Calculations on GdBiV2O8 [I-4m2] with HSE06 hybrid DFT yield a volume of 14 Å³ per atom.

With r2SCAN meta-GGA, we obtain for Zr5GeSb3 [P6_3/mcm] a volume of 21 Å³ per atom.

With r²SCAN+rVV10, we obtain for Cs2Ti4O9 [C2/m] a density of 4.52 g/cm³, an energy above competing phases of -15 meV/atom and a cohesive energy of 6.28 eV/atom.

Calculations on Na2Mn3O7 [P-1] with r²SCAN+U (remark: the magnetic order is undecided) yield a magnetic moment of 0.8 μB per atom.

With r2SCAN meta-GGA, we obtain for ScInTe3 [R3m] an electronic permittivity by r2SCAN of 9.72.

Calculations on Sb4Te2S [R-3m] with r²SCAN+D4 yield a shear modulus of 18 GPa and a Young's modulus of 45 GPa.

With r2SCAN meta-GGA, we obtain for ordered Cd0.75Zn0.25S [I-42m] a lattice thermal conductivity in its best direction at 300 K by the Boltzmann equation in r2SCAN of 9.90 W/(m K).

With r2SCAN meta-GGA, we obtain for the (001) surface of Ti3GaN [Cmcm] a surface energy of 2.2 J/m².

Calculations on Cu2GaAlO4 [P-3m1] with r2SCAN meta-GGA yield a density of 5.74 g/cm³, an energy above competing phases of 11 meV/atom and a cohesive energy of 5.07 eV/atom.

With HSE06 hybrid DFT, we obtain for NaLi2AsO4 [Pmn2_1] a magnetic moment of 0.0 μB per atom.

With DD-RSH-CAM with spin-orbit coupling, we obtain for La3Ga5SiO14 [P3] a calculated excess of the least direct gap over the band gap by DD-RSH-CAM of 0.01 eV.

Calculations on MgCdGe2P4 [I-4] with a photodiode's simulation (drift-diffusion, with HSE06's gap and AMSET on r²SCAN's bands) yield a photodiode bandwidth of 18.59 GHz, a bandwidth-efficiency product of 18.59 GHz, a saturation current density of 1888.5 A/cm² and a quantum efficiency at 213 nm of 100 %.